According to GGA-PBEsol, Al on N's site in a stack of amorphous Al2O3 between TiN(001) electrodes with 5.2 more O per nm² (2.1 Å off the electrode's outermost plane at interface 1, site: 5 Ti, 8.6×10¹³ per cm²) (remark: one site in one model; the defect moves or rebonds away from this site; includes another atom's leaving its site) has a Bader charge of the Al atom of 2.53 e. At the HSE06 on r²SCAN geometries level, an O atom (bonded to 1 In and 2 Ga; 3.66 Å from the defect) at interstitial H (charge -1; as a hydroxyl; nearest metals Zn at 2.4 Å, In at 2.7 Å, Zn at 2.8 Å, In at 2.9 Å and In at 2.9 Å) in InGaZnO4 (amorphous, low density, 5.24 g/cm³) (remark: such values missed their lab check; a learned potential made the glass; it may ionize in a larger cell; metals trap two of the electrons, and in HSE06 such forms are almost never as stable as charge +1) shows a C_Q(¹⁷O) of 6.16 MHz. According to PBE0-D3(BJ)//ωB97X-D3(BJ), the reaction Al(NH2)2(g) → Al(NH2)(g) + NH2(g) (remark: not checked against measurements) has a bond dissociation energy (BDE) at 0 K of 2.67 eV. At the RPBE + transition-state theory with r²SCAN vibrations level, the Al adatom on Li-terminated L12 Al3Li(100) (top atoms shifted to the lowest form found in the cut's own cell) (remark: the same calculation in r2SCAN missed its lab check on pure metals' adatoms; its lowest form is Al on Li's site plus Li adatom; may not be converged with the cell's size; this form of the face wouldn't be stable in equilibrium) shows a log10 of the defect diffusion coefficient in cm²/s at 300 °C of -3.0, a log10 of the surface mass-transport diffusivity δD (cm³/s) at 100 °C, stoichiometric crystal of -14.6, a log10 of the surface mass-transport diffusivity δD (cm³/s) at 300 °C, stoichiometric crystal of -12.3 and a log10 of the surface mass-transport diffusivity δD (cm³/s) at 400 °C, stoichiometric crystal of -11.7.